Computed values

DFT-HSE06 run on H_i point defect near the interface of a-HfO2 on a-SiO2, amorphous HfO2 layer, 1.8 Å away from interface 1, bonded to 1 oxygen when the charge is +1 and to 2 hafnium when it is -1 (remark: one site in one model; a metastable level; the H stays a proton, with its electrons on the stack's own atoms; not converged with the cell's size; this method missed its lab check) finished: thermodynamic charge-state transition energy (0/-1) measured from the valence band top of amorphous HfO2 = 2.93 eV, separation between the amorphous HfO2 conduction-band edge and the 0/-1 trap level, E_C − E_t = 2.63 eV, thermodynamic charge-state transition energy (0/-1) measured from the valence band top of amorphous SiO2 = 3.73 eV, separation between the amorphous SiO2 conduction-band edge and the 0/-1 trap level, E_C − E_t = 3.74 eV
DFT-r2SCAN run on an O vacancy near the interface of amorphous HfO2 on amorphous Al2O3, 0.1 Å into the amorphous Al2O3 from interface 1 (remark: one site in one model; a metastable level in HSE06; the glass itself may hold the carrier; the same calculation in HSE06 missed its lab check) finished: thermodynamic charge-state transition energy (0/-1) measured from the valence band top of amorphous HfO2 = 4.06 eV